| crystal | case | method | DOS within ~0.4 eV of EF [states/eV per atom] |
|---|---|---|---|
| CaF2-type Al2Pt | Mo on the Pt site, 1 out of 16 | WC | 0.399 |